Simulation summary

We ran DFT (r2SCAN) on Cu at the coincidence interface of Mo(110) with TiN(001) (one solute atom per 0.84 nm², matched at 12:10 surface cells, rotated by 26.2°, TiN strained by -1.9% and -4.1%) (remark: this method missed its lab check; an idealized interface, with no sites tried inside the TiN; the fracture surfaces are metastable) and found that its solute-induced change in the work of separation per solute atom in the Rice-Wang model, solute on the Mo side after fracture (negative = embrittling) is -0.95 eV and its work of separation with solute minus that without, per area (solute on the Mo side of the fracture) is -0.18 J m⁻².
When Co impurity at the Σ9 (221)[1-10] symmetric tilt grain boundary in face-centered cubic Cu (solute coverage of one atom per 0.77 nm²) is calculated with DFT-PBEsol (remark: only its sign in r2SCAN was checked against measurements), the Rice-Wang change in work of separation per solute atom, solute at its most stable site on either fracture surface (negative if embrittling) is 0.07 eV.
When Sn segregant at the N-terminated Cu(111)/WC-type TaN(0001) coincidence interface (0.66 nm² of interface per solute atom, surface cell ratio 4:3, relative rotation 30°, residual TaN strain -0.6% / -0.6%) is calculated with DFT (r2SCAN) (remark: this method missed its lab check; an idealized interface, with no sites tried inside the TaN; may not be fully relaxed; the fracture surfaces are metastable), the solute-induced change in the work of separation per solute atom in the Rice-Wang model, solute on the Cu side after fracture (negative = embrittling) is -1.56 eV and the work of separation with solute minus that without, per area (solute on the Cu side of the fracture) is -0.38 J m⁻².
When F impurity at the Σ9 (221)[1-10] symmetric tilt grain boundary in face-centered cubic Rh (solute coverage of one atom per 0.87 nm²) is calculated with DFT-PBEsol (remark: only its sign in r2SCAN was checked against measurements), the Rice-Wang change in work of separation per solute atom, solute at its most stable site on either fracture surface (negative if embrittling) is -3.07 eV.
When hcp-Ru STGB (20-21)[1-210] with Ti solute (solute coverage of one atom per 0.72 nm²) is calculated with RPBE (remark: only its sign in r2SCAN was checked against measurements), the Rice-Wang change in work of separation per solute atom, solute at its most stable site on either fracture surface (negative if embrittling) is 0.00 eV.
We ran RPBE on Ir(Zn) Σ11 (113)/[1-10] symmetric tilt grain boundary, fcc Ir host with Zn at the boundary (solute coverage of one atom per 0.86 nm²) (remark: only its sign in r2SCAN was checked against measurements) and found that its Rice-Wang ΔW_sep per solute, no solute migration to a better surface site after cleavage (< 0 embrittling) is -0.75 eV.
We ran RPBE on H_i at the Σ3 (112)[1-10] STGB in CsCl-type RhAl (solute coverage of one atom per 0.87 nm²) (remark: not checked against measurements) and found that its Rice-Wang change in work of separation per solute atom, solute at its most stable site on either fracture surface (negative if embrittling) is -0.67 eV.
We ran DFT (r2SCAN) on P segregant at the Ta-terminated Mo(110)/WC-type TaN(0001) coincidence interface (1.05 nm² of interface per solute atom, surface cell ratio 15:14, relative rotation 0.4°, residual TaN strain 1.4% / -0.7%) (remark: this method missed its lab check; an idealized interface, with no sites tried inside the TaN; the host has moments that may be an artifact) and found that its solute-induced change in the work of separation per solute atom in the Rice-Wang model, solute on the Mo side after fracture (negative = embrittling) is -1.85 eV and its work of separation with solute minus that without, per area (solute on the Mo side of the fracture) is -0.28 J m⁻².